compound & symmetry & functional & remark & result \\
\hline
Pm$\bar{3}$m YZn(110)/Pm$\bar{3}$m Ca$_3$SnO(110) & - & r2SCAN+rVV10 & this method failed a lab check: work of separation & work of separation (WoS) 1.35 J m-2 \\
R$\bar{3}$m KNdTe$_2$(10$\bar{1}$1)/P6$_3$/mmc BN(0001), lattice match 2 & - & r2SCAN+rVV10 & - & work of separation (WoS) 0.222 J m-2; closest atomic contact across the interface 3.03 Å; interfacial dipole energy 0.0247 eV \\
Fm$\bar{3}$m MgO(100)/F$\bar{4}$3m LuNiSb(110) heterojunction & - & r2SCAN+rVV10 with HSE06 band edges & - & valence-band offset (MgO minus LuNiSb) -4.11 eV; conduction-band offset (MgO minus LuNiSb) 2.23 eV \\
R$\bar{3}$m CuInO$_2$(11$\bar{2}$0)/F$\bar{4}$3m AlAs(100) heterojunction & - & r2SCAN+rVV10 with HSE06 band edges & - & valence-band offset (CuInO$_2$ minus AlAs) -0.706 eV; conduction-band offset (CuInO$_2$ minus AlAs) -0.999 eV \\
Im-3m K(110) on F-43m AlP(110) & - & r2SCAN+rVV10 & this method failed a lab check: work of separation & work of separation (WoS) 0.703 J m-2 \\
I$\bar{4}$2m Cu$_2$CdGeSe$_4$(001)/P6$_3$/mmc WSe$_2$(0001) heterojunction & - & r2SCAN+rVV10 with HSE06 band edges & - & valence-band offset (Cu$_2$CdGeSe$_4$ minus WSe$_2$) 0.214 eV; conduction-band offset (Cu$_2$CdGeSe$_4$ minus WSe$_2$) -0.373 eV \\
P6$_3$/mmc MoSe$_2$(0001)/Pnma Mg$_2$SiO$_4$(100) heterojunction & - & r2SCAN+rVV10 with HSE06 band edges & - & valence-band offset (MoSe$_2$ minus Mg$_2$SiO$_4$) 1.22 eV; conduction-band offset (MoSe$_2$ minus Mg$_2$SiO$_4$) -4.16 eV \\
LaOI in bilayer form & - & r2SCAN+rVV10 & - & reversible work of separation per unit interface area 0.255 J m-2; k$_s$ 18.4 GPa/nm; interlayer distance between facing atomic planes 3.05 Å \\
F$\bar{4}$3m InAs(110)/P4$_2$/nmc HfO$_2$(001) heterojunction, lattice match 2 & - & r2SCAN+rVV10 with HSE06 band edges & - & valence-band offset (InAs minus HfO$_2$) 3.56 eV; conduction-band offset (InAs minus HfO$_2$) -2.46 eV \\
R-3m RbErO2(0001) on Fm-3m MgO(100) & - & r2SCAN+rVV10 & - & work of separation (WoS) 0.146 J m-2; closest atomic contact across the interface 4.31 Å; interfacial dipole energy -0.244 eV \\
Fm$\bar{3}$m ZrO$_2$(110)/F$\bar{4}$3m GaSb(110) heterojunction & - & r2SCAN+rVV10 with HSE06 band edges & - & valence-band offset (ZrO$_2$ minus GaSb) -3.60 eV; conduction-band offset (ZrO$_2$ minus GaSb) 0.778 eV \\
Cmcm ZrSi$_2$(010)/Pm$\bar{3}$m CsPbBr$_3$(100) contact & - & r2SCAN+rVV10 with HSE06 band edges & this method failed a lab check: a barrier's change between two metals on one substrate & Schottky barrier Φ$_p$ 0.758 eV \\
film of Hf$_5$Ge$_3$ on Si(110) & - & DFT (r2SCAN) & - & γ$_{int}$ 0.646 J m-2 \\
Sn(100)/TiO2-terminated SrTiO$_3$(001) (cubic perovskite structure) & - & r2SCAN+rVV10 & this method failed a lab check: a work of adhesion's change between two substrates & interfacial cleavage energy 0.610 J m-2; work of adhesion (capped at twice the metal surface energy) 0.614 J m-2; equilibrium contact angle 88.0 degrees \\
Fm$\bar{3}$m TiC(100)/Fm$\bar{3}$m NdSb(100) & - & r2SCAN+rVV10 & - & work of separation (WoS) 1.08 J m-2; closest atomic contact across the interface 2.25 Å; work function of TiC minus that of NdSb 0.547 eV \\
Fm$\bar{3}$m MgO(100)/Pnnm InS(010) heterojunction & - & r2SCAN+rVV10 with HSE06 band edges & - & valence-band offset (MgO minus InS) 0.380 eV; conduction-band offset (MgO minus InS) 5.19 eV \\
R$\bar{3}$m CdCN$_2$(01$\bar{1}$2)/P$\bar{3}$m1 SrZn$_2$P$_2$(0001) heterojunction & - & r2SCAN+rVV10 with HSE06 band edges & - & valence-band offset (CdCN$_2$ minus SrZn$_2$P$_2$) -1.12 eV; conduction-band offset (CdCN$_2$ minus SrZn$_2$P$_2$) 1.03 eV \\
Al$_3$Sc$_9$O$_2$ & P$\bar{3}$m1 & DFT (r2SCAN) & - & shear modulus 58 GPa; modulus of elasticity 143 GPa \\
amorphous Ta0.8Hf0.2O2.4 on GaN & - & DFT (r2SCAN) & a learned potential made the glass & insulator mass density ρ 7.21 g/cm^3; electronic dielectric constant of the gate insulator 3.86 \\
Im-3m Nb(100) on Pbam Ca2SnO4(101) & - & r2SCAN+rVV10 with HSE06 band edges & this method failed a lab check: a barrier's change between two metals on one substrate & Schottky barrier Φ$_n$ 0.738 eV; Schottky barrier Φ$_p$ 3.74 eV \\
GaAs/In$_x$Al$_{1-x}$P (x = 0.375) heterojunction, pseudomorphic on GaAs(001) & - & HSE06 + SOC & - & conduction-band offset (In$_{0.375}$Al$_{0.625}$P minus GaAs) 0.0392 eV; valence-band offset (GaAs minus In$_{0.375}$Al$_{0.625}$P) 0.798 eV; computed energy gap of GaAs 1.30 eV; computed energy gap of In$_{0.375}$Al$_{0.625}$P 2.14 eV \\
Zn$_x$Cd$_{1-x}$Se (x = 0.375)/Zn$_{0.6875}$Cd$_{0.3125}$S$_{0.375}$Se$_{0.625}$ heterojunction, pseudomorphic on InP(001) & - & HSE06 + SOC & - & conduction-band offset (Zn$_{0.6875}$Cd$_{0.3125}$S$_{0.375}$Se$_{0.625}$ minus Zn$_{0.375}$Cd$_{0.625}$Se) 0.285 eV; valence-band offset (Zn$_{0.375}$Cd$_{0.625}$Se minus Zn$_{0.6875}$Cd$_{0.3125}$S$_{0.375}$Se$_{0.625}$) 0.0646 eV; computed energy gap of Zn$_{0.375}$Cd$_{0.625}$Se 1.62 eV; computed energy gap of Zn$_{0.6875}$Cd$_{0.3125}$S$_{0.375}$Se$_{0.625}$ 1.97 eV \\
ordered Mg$_{0.5}$Zn$_{0.5}$S & P$\bar{4}$m2 & hybrid DFT (HSE06) & - & computed minimum vertical gap between the valence and conduction bands 3.81 eV \\
Al$_2$Au$_2$Nd & P4/nmm & DFT (r2SCAN) & - & ΔH$_f$ -0.82 eV per atom \\